Simulation summary

At the r²SCAN+rVV10 shifted to the HSE06 gap level, AsIn2LiSe2 (I-4m2) shows a computed absorption onset relative to the band gap of 0.06 eV, an absorption threshold for vertical transitions at α = 10 μm⁻¹ of 2.67 eV, a direct contribution to the absorption coefficient at 589 nm of 4.8 per μm and an ideal solar cell efficiency for a 0.5 μm thick absorber with direct absorption only of 29.5 %.

At the r²SCAN shifted to the HSE06 gap level, BS2Tl (R-3m) shows a computed absorption onset relative to the band gap of 0.17 eV, an absorption threshold for vertical transitions at α = 10 μm⁻¹ of 2.98 eV, a direct contribution to the absorption coefficient at 589 nm of 0.00 per μm and an ideal solar cell efficiency for a 0.5 μm thick absorber with direct absorption only of 8.6 %.